Computed values

| Crystal | Space group | Theory | Result |
|---|---|---|---|
| AgInI4 | I-4 | r²SCAN | magnetic moment 0.00 μ_B/atom |
| Cu2GaGe | P3m1 | PET-MAD, harmonic, on a structure that the potential relaxed and DFT didn't | frequency of the softest zone-centre optic mode with a machine-learning interatomic potential (negative when imaginary) 8 1/cm; highest zone-centre mode wavenumber from an ML force field neglecting LO/TO splitting 283 1/cm; lowest phonon frequency at cell-doubling wavevectors from a machine-learning potential (negative if imaginary) -48 1/cm; most negative phonon frequency (MLIP, 0 if no imaginary modes) -48 1/cm; maximum phonon frequency (machine-learning potential) 287 1/cm |